Computed values

* YLuH2O2S2 in Pm: SevenNet-l3i5 (machine-learned potential) transverse speed of sound in a polycrystal 2.393 km/s, elastic Debye temperature 321.3 K
* Li2MgSSe3Si in Cm, No. 8: GGA-PBEsol transverse speed of sound in a polycrystal 2.218 km/s, elastic Debye temperature 263.4 K
* La2N2Sn3Y4 in I-4m2, No. 119: SevenNet-0 (machine-learned potential) transverse speed of sound in a polycrystal 1.796 km/s, elastic Debye temperature 201.2 K
* BrCl2IPdRb2 in Amm2, No. 38: GGA-PBEsol transverse speed of sound in a polycrystal 1.331 km/s, elastic Debye temperature 135.1 K
* Co4FeMn3 in Pmm2, No. 25: MEAM (force field) transverse speed of sound in a polycrystal 2.616 km/s, elastic Debye temperature 387.7 K
* Ir5Nb3Ta in Imm2, No. 44: MACE-MPA-0 (machine-learned potential) transverse speed of sound in a polycrystal 2.567 km/s, elastic Debye temperature 340.0 K
* Fe8GaIn3Ni2 in Pm, No. 6: PET-OMat-S (machine-learned potential) transverse speed of sound in a polycrystal 2.436 km/s, elastic Debye temperature 340.3 K
* AsO8PTl6 in P3, No. 143: MACE-MPA-0 (machine-learned potential) transverse speed of sound in a polycrystal 0.907 km/s, elastic Debye temperature 104.5 K
* Fe12Co3Ni in Pm-3m: GGA-PBEsol transverse speed of sound in a polycrystal 3.484 km/s, elastic Debye temperature 520.1 K
* Cs3AlGa2Bi3H3 in R3: SevenNet-l3i5 (machine-learned potential) transverse speed of sound in a polycrystal 1.134 km/s, elastic Debye temperature 117.8 K
* AsBa2H2Mg2P in P31m, No. 157: PET-MAD-S 1.6 (machine-learned potential) transverse speed of sound in a polycrystal 2.548 km/s, elastic Debye temperature 299.7 K
* CoMnMo2V2 in C2/m, No. 12: PET-OMat-S (machine-learned potential) transverse speed of sound in a polycrystal 2.795 km/s, elastic Debye temperature 396.5 K
* Cd2Ni3Pd4PtSc4Zn2 in Fmm2, No. 42: MACE-MPA-0 (machine-learned potential) transverse speed of sound in a polycrystal 1.871 km/s, elastic Debye temperature 248.7 K
* AuCa6CuPt in P312, No. 149: PET-MAD-S 1.6 (machine-learned potential) transverse speed of sound in a polycrystal 1.735 km/s, elastic Debye temperature 180.7 K
* Pd3Au2SnAs2 in Cm: PET-MAD-S 1.6 (machine-learned potential) (remark: doubtful: it relaxed to a cell whose proportions differ from the given one's by over 8%) transverse speed of sound in a polycrystal 1.268 km/s, elastic Debye temperature 162.8 K
* Ti4Rh8Ni3Pd in I4/mmm: PET-OMat-S (machine-learned potential) transverse speed of sound in a polycrystal 3.265 km/s, elastic Debye temperature 452.9 K
* C2Ni5Pd in C2, No. 5: PET-OMat-S (machine-learned potential) transverse speed of sound in a polycrystal 2.619 km/s, elastic Debye temperature 401.6 K
* BaCdCs2HgS4 in Cm, No. 8: GGA-PBEsol transverse speed of sound in a polycrystal 1.597 km/s, elastic Debye temperature 168.0 K
* CaGe5Pt2SiSr in Amm2, No. 38: MACE-MPA-0 (machine-learned potential) transverse speed of sound in a polycrystal 1.918 km/s, elastic Debye temperature 234.8 K
* CN2Si3W6 in P2, No. 3: PET-MAD-S 1.6 (machine-learned potential) transverse speed of sound in a polycrystal 3.050 km/s, elastic Debye temperature 432.7 K
* CuGaTeS in Cc: MACE-MPA-0+D3(BJ) (machine-learned potential) transverse speed of sound in a polycrystal 2.087 km/s, elastic Debye temperature 247.2 K
* Sc6Bi3Te2S in C2/m: PET-MAD-S 1.6 (machine-learned potential) transverse speed of sound in a polycrystal 2.381 km/s, elastic Debye temperature 270.0 K
* Sc5SbAs3S in Imm2: MACE-MPA-0 (machine-learned potential) transverse speed of sound in a polycrystal 3.329 km/s, elastic Debye temperature 396.8 K
* C8NbTi4VW2 in C2/m, No. 12: MACE-MPA-0 (machine-learned potential) transverse speed of sound in a polycrystal 4.771 km/s, elastic Debye temperature 727.4 K